At the r²SCAN level, trigonal Ba3SSe2 [P-3m1] shows a volume of 35 Å³/atom. At the PBEsol level, trigonal SiGe4C [P3m1] (at 6 GPa) (remark: without LO-TO splitting) shows a highest zone-center phonon of 664 cm-1. At the PBEsol level, trigonal Si5C [P3m1] (+1.6% biaxial strain in the (0001) plane) shows a density of states within about 0.2 eV of the Fermi level of 0.120 states/eV per atom, an energy relative to the unstrained cell of 4.684 meV/atom and a mean in-plane stress, positive in tension of 2.823 GPa. At the PBEsol level, tetragonal BaPdSnSi2 [I4mm] shows a volume of 22 Å³/atom. According to r²SCAN, rhombohedral Sr2Al3Ge [R-3m] (on the lattice of Sr2Al3Sn) has a resistivity times mean free path, ρλ (along c) of 17.40 10⁻¹⁶ Ω m². At the PBEsol level, rhombohedral CuSiSbS [R3m] shows an elastic constant C33 of 148.5 GPa, an elastic constant C44 of 26.44 GPa, a Poisson's ratio (Hill average) of 0.283, a longitudinal speed of sound in a polycrystal of 4.978 km/s, a transverse speed of sound in a polycrystal of 2.737 km/s and an elastic Debye temperature of 327.9 K. According to PBEsol, orthorhombic La3Zn2Ga [Cmmm] has a lattice constant a of 5.226 Å, a lattice constant b of 15.70 Å, a lattice constant c of 3.693 Å, a density of 6.764 g/cm³ and a mean distance to the nearest neighbour of 3.190 Å. At the WC level, rhombohedral In7P4As2Sb [R3m] (remark: doubtful: it includes the strain energy of another functional's geometry) shows a formation energy of -0.2 eV/atom.